First-principles data

With r2SCAN with semicore states, we obtain for an O atom (bonded to 3 In and 1 Ga at 1.87 to 2.35 Å) in amorphous InGaZnO_x (In/Ga/Zn molar ratio 2/1/2) (pristine structure from quench run 6) (remark: such values missed their lab check; a learned potential made the glass) a quadrupole coupling C_Q of ¹⁷O of -4.47 MHz.
With HSE06 (partly with r2SCAN force constants) + T-matrix and Boltzmann transport, we obtain for substitutional indium on the zinc site (InZn) in ZnSe (charge state +1, free-carrier scattering neglected, defect concentration 1 × 10²⁰ cm⁻³) (remark: the same calculation in r2SCAN missed its lab check on dopants that give free carriers) a lattice thermal conductivity at 300 K (with only the defect's mass change) of 15.7 W/(m K).
With r²SCAN, we obtain for an O atom (bonded to 2 Ga; to 3 Ga without the defect; 2.41 Å from the defect) at an O vacancy (charge +2; the missing O was bonded to 3 Ga; nearest metals Ga at 1.4 Å, Ga at 2.0 Å, Ga at 2.3 Å, Ga at 2.7 Å and Ga at 3.3 Å) in amorphous Ga2O3 (remark: not checked against measurements; a learned potential made the glass; without the cell's charged background, about 0.2 eV higher per unit of positive charge; with the core hole its sign may differ) an initial-state O 1s binding-energy shift (relative to its element's mean in the defect-free film) of -0.51 eV and an initial-state O 1s binding-energy shift (relative to the same atom without the defect) of -0.20 eV.
With rev-vdW-DF2, we obtain for the transition state for diffusion of N into the Al-terminated NiAl(100) surface (the most weakly bound atom of an adsorbed layer of 4.5 N atoms/nm² (3 per cell), with the others left on the surface, between its most stable site on the surface and that up to 2.15 Å deep) a largest displacement of a host atom (in the cell, from all its N atoms together) of 0.87 Å and a strain energy of the host lattice (in the cell, from all its N atoms together) of 1.29 eV.